Formula, System, Method, Remark, Result
pristine Cu(111), "reaction [C6H6N]* + Ta(NMe2)5 → NMe2* + [C6H6N]Ta(NMe2)4 (Ta(NMe2)5 = pentakis(dimethylamido)tantalum) at a full inhibitor layer of aniline (bound by aniline → C6H6N* + ½ H2; 5.4 per nm²), less one molecule per cell,, 1.48 nm² cell, gas at 10 Pa", transition-state theory on rev-vdW-DF2//r2SCAN+rVV10, "not checked against measurements; a surface atom is drawn up, over an unknown barrier; an inhibitor lifts off the surface, over an unknown barrier; from a constrained structure, not a true saddle; the products lie above the transition state; with estimated vibrations", Arrhenius activation energy of the reaction from the adsorbed state (250 °C) 1.74 eV; log10 of the rate constant of the reaction from the adsorbed state in s⁻¹ (250 °C) -2.6; log10 of the reaction probability per collision (250 °C) -17.9
a-HfO2 slab with 6.7 surface OH per nm², "reaction [C4H9S]* + ZrCp(NMe2)3 → NMe2* + [C4H9S]Zr(C5H5)(NMe2)2 (ZrCp(NMe2)3 = (cyclopentadienyl)tris(dimethylamido)zirconium) at a full inhibitor layer of butanethiol (bound by BuSH + OH* → C4H9S* + H2O; 3.3 per nm²), 1.19 nm² cell, gas at 10 Pa", transition-state theory on HSE06-D3(BJ)//r2SCAN+rVV10, "not checked against measurements; from a constrained structure, not a true saddle; one patch of a glass that a learned potential made; with estimated vibrations", Arrhenius activation energy of the reaction from the adsorbed state (250 °C) 1.38 eV; log10 of the rate constant of the reaction from the adsorbed state in s⁻¹ (250 °C) -3.6; log10 of the reverse rate constant in s⁻¹ (250 °C) 3.0; log10 of the reaction probability per collision (250 °C) -15.7
pristine Mo(110), "reaction [C6H12BO2]* + MoCl5 → Cl* + [C6H12BO2]MoCl4* at a full inhibitor layer of pinacolborane (bound by HBpin → BC6H12O2* + ½ H2; 2.6 per nm²), 1.54 nm² cell, gas at 10 Pa", transition-state theory on optB88-vdW//r2SCAN+rVV10, "not checked against measurements; each molecule is taken to wait as the bound ion; from a constrained structure, not a true saddle; the adsorbed precursor is ionized, so this holds only at about one per cell; the top is only an upper limit; the top may be a constrained point on the way into the layer; with estimated vibrations", Arrhenius activation energy of the reaction from the adsorbed state (400 °C) 1.44 eV; log10 of the rate constant of the reaction from the adsorbed state in s⁻¹ (400 °C) 1.6
a-Al2O3 slab with 7.2 surface OH per nm², "reaction O-H* + MoO2Cl2 → O-MoO2Cl* + HCl at a full inhibitor layer of trimethoxy(phenyl)silane (bound by SiPh(OMe)3 + H* → SiC8H11O2* + CH4O; 1.8 per nm²), 1.11 nm² cell, gas at 10 Pa", transition-state theory on rev-vdW-DF2//r2SCAN+rVV10, not checked against measurements; one patch of a glass that a learned potential made; the slab has a lower form; with estimated vibrations, Arrhenius activation energy of the reaction from the adsorbed state (400 °C) 0.85 eV; log10 of the rate constant of the reaction from the adsorbed state in s⁻¹ (400 °C) 6.8; log10 of the reverse rate constant in s⁻¹ (400 °C) 12.7; log10 of the reaction probability per collision (400 °C) -8.0
bare W(110), "reaction SiH3(NiPr2) → SiH2(NiPr2)* + H* (SiH3(NiPr2) = (diisopropylamino)silane) at a full inhibitor layer of butanethiol (bound by BuSH → C4H9S* + ½ H2; 6.1 per nm²), 1.48 nm² cell, gas at 10 Pa", transition-state theory on optB88-vdW//r2SCAN+rVV10, "not checked against measurements; from a constrained structure, not a true saddle; with estimated vibrations", Arrhenius activation energy of the reaction from the adsorbed state (250 °C) 6.01 eV; log10 of the rate constant of the reaction from the adsorbed state in s⁻¹ (250 °C) -45.9; log10 of the reaction probability per collision (250 °C) -59.6
clean TiN(100), "reaction [C2H5S2]* + Ru(EtCp)2 → EtCp* + [C2H5S2]Ru(EtCp)* (Ru(EtCp)2 = bis(ethylcyclopentadienyl)ruthenium) at a full inhibitor layer of 1,2-ethanedithiol (bound by ethanedithiol → C2H5S2* + ½ H2; 3.4 per nm²), less one molecule per cell,, 1.78 nm² cell, gas at 10 Pa", transition-state theory on r2SCAN+rVV10, not checked against measurements; an unconfirmed saddle; other bonds change too; the reference layer relaxed to a lower form; with estimated vibrations, "Arrhenius activation energy of the reaction from the adsorbed state (250 °C) 2.15 eV; log10 of the prefactor of the reaction from the adsorbed state in s⁻¹ (250 °C) 13.5; log10 of the rate constant of the reaction from the adsorbed state in s⁻¹ (250 °C) -7.2; log10 of the reverse rate constant in s⁻¹ (250 °C) 3.7; log10 of the forward rate per site in s⁻¹, ignoring the reverse reaction (250 °C) -10.4"
a-SiO2 slab with 4.1 surface OH per nm², "reaction O-H* + Ru(acac)2(CO)2 → O-Ru(acac)(CO)2* + Hacac (Ru(acac)2(CO)2 = bis(acetylacetonato)dicarbonylruthenium) at a full inhibitor layer of bis(dimethylamino)dimethylsilane (bound by SiMe2(NMe2)2 + H* → SiC4H12N* + C2H7N; 2.1 per nm²), 1.45 nm² cell, gas at 10 Pa", transition-state theory on rev-vdW-DF2//r2SCAN+rVV10, "not checked against measurements; from a constrained structure, not a true saddle; one patch of a glass that a learned potential made; the slab has a lower form; the top may be a constrained point on the way into the layer; with estimated vibrations", Arrhenius activation energy of the reaction from the adsorbed state (250 °C) 2.18 eV; log10 of the rate constant of the reaction from the adsorbed state in s⁻¹ (250 °C) -10.3; log10 of the reverse rate constant in s⁻¹ (250 °C) 6.0; log10 of the reaction probability per collision (250 °C) -22.9
pristine Ru(0001), "reaction C6H5S* + H2O → PhSH + OH* at a full inhibitor layer of benzenethiol (bound by PhSH → C6H5S* + ½ H2; 1.9 per nm²), 1.57 nm² cell, gas at 10 Pa", transition-state theory on r2SCAN+rVV10, this method missed its lab check on layers' densities and losses, Arrhenius activation energy of the reaction from the adsorbed state (250 °C) 0.99 eV; log10 of the prefactor of the reaction from the adsorbed state in s⁻¹ (250 °C) 10.8; log10 of the rate constant of the reaction from the adsorbed state in s⁻¹ (250 °C) 1.2; log10 of the reverse rate constant in s⁻¹ (250 °C) 12.5; Arrhenius activation energy of desorption of the gaseous product (250 °C) 3.19 eV; log10 of the prefactor of desorption of the gaseous product in s⁻¹ (250 °C) 19.5
amorphous MoO3 with 4.1 OH/nm² (model of the native oxide on Mo), "reaction O-H* + Ru(tmm)(CO)3 → O-Ru(CO)3(tmm·H)* (Ru(tmm)(CO)3 = tricarbonyl(trimethylenemethane)ruthenium) at a full inhibitor layer of pyridine (bound by pyridine → C5H4N* + H*; 2.0 per nm²), 1.46 nm² cell, gas at 10 Pa", transition-state theory on optB88-vdW//r2SCAN+rVV10, "not checked against measurements; a structure isn't fully relaxed; from a constrained structure, not a true saddle; one patch of a glass that a learned potential made; with estimated vibrations", "Arrhenius activation energy of the reaction from the adsorbed state (250 °C) 0.85 eV; log10 of the rate constant of the reaction from the adsorbed state in s⁻¹ (250 °C) 5.0; log10 of the forward rate per site in s⁻¹, ignoring the reverse reaction (250 °C) 0.6"
"amorphous Si3N4 film surface with NH2 and NH site densities of 4.3 and 4.3 nm⁻², respectively", "reaction C2H2N3* + H2O → triazole + OH* at a full inhibitor layer of 1,2,4-triazole (bound by triazole + NH2* → C2H2N3* + NH3; 3.4 per nm²), 1.16 nm² cell, gas at 10 Pa", transition-state theory on r2SCAN+rVV10, this method missed its lab check on layers' densities and losses; a higher saddle may lie on the way; a lower path may exist; its edge-sharing tetrahedra may be unusually reactive; one patch of a glass that a learned potential made; the slab has a lower form, Arrhenius activation energy of the reaction from the adsorbed state (250 °C) 2.23 eV; log10 of the prefactor of the reaction from the adsorbed state in s⁻¹ (250 °C) 12.0; log10 of the rate constant of the reaction from the adsorbed state in s⁻¹ (250 °C) -9.5; log10 of the reverse rate constant in s⁻¹ (250 °C) -15.0; log10 of the reaction probability per collision (250 °C) -19.4
wurtzite-type CoO(0001) surface with a bridging OH coverage of 5.7 nm⁻² (model of the native oxide of Co), "reaction O-H* + HfCp2Me2 → O-Hf(C5H5)2Me* + CH4 (HfCp2Me2 = bis(cyclopentadienyl)dimethylhafnium), 1.40 nm² cell, gas at 10 Pa", transition-state theory on HSE06-D3(BJ)//r2SCAN+rVV10, "r2SCAN+rVV10 missed its lab check on sticking probabilities; an approximate top, which may be no true saddle; the saddle covers only part of the step", Arrhenius activation energy of the reaction from the adsorbed state (250 °C) 0.53 eV; log10 of the rate constant of the reaction from the adsorbed state in s⁻¹ (250 °C) 6.4; log10 of the reverse rate constant in s⁻¹ (250 °C) -5.4; log10 of the reaction probability per collision (250 °C) -3.9